MgICl [P-3m1]
functional: DD-RSH-CAM with spin-orbit coupling
computed excess of the smallest direct bandgap over the fundamental bandgap at the DD-RSH-CAM level: 0.00 eV

NaCaBiCl6 [P312]
functional: r2SCAN+rVV10
formation enthalpy: -1.95 eV atom⁻¹

lithium antimonate [Fddd]
functional: DFT (r2SCAN)
formation enthalpy: -1.84 eV atom⁻¹

hexagonal vanadium disilicide
functional: DFT (r2SCAN)
formation enthalpy: -0.47 eV atom⁻¹
measured: formation enthalpy -30 kcal/mol (298 K)